Relaxed structures from a DFT study of the gas-phase ligand exchange TaH2(CH3)Cl2 + BH3 → TaH3Cl2 + BH2CH3

They can include metastable forms and fragments. Learned potentials proposed many of the starting structures.

The products' complex (1 B, 1 C, 2 Cl, 8 H and 1 Ta atoms, singlet), relaxed in ωB97X-D3(BJ):
13
pbc="F F F"
Ta 0.964 1.111 0.647
C -1.281 -1.52 -0.855
H -1.228 -1.497 -1.954
H -1.006 -2.535 -0.527
H -2.33 -1.349 -0.566
Cl 2.395 -0.16 1.922
Cl 1.852 3.178 1.13
H 1.394 1.522 -0.993
H -0.479 1.778 1.362
B -0.334 -0.448 -0.218
H -0.559 0.778 -0.528
H -0.305 -0.346 1.06
H 0.919 -0.512 -0.481

The reactants' complex (1 B, 1 C, 2 Cl, 8 H and 1 Ta atoms, singlet), relaxed in ωB97X-D3(BJ):
13
pbc="F F F"
Ta 0.46 0.656 0.31
C -1.645 0.308 0.029
H -1.916 -0.664 -0.404
H -2.136 0.423 1.01
H -2.034 1.118 -0.613
Cl 1.246 0.496 2.449
Cl 1.47 2.053 -1.186
H 0.294 -1.35 0.511
H -0.371 2.107 0.877
B 1.02 -1.371 -0.523
H 1.16 -2.461 -0.981
H 0.41 -0.576 -1.293
H 2.042 -0.739 -0.186
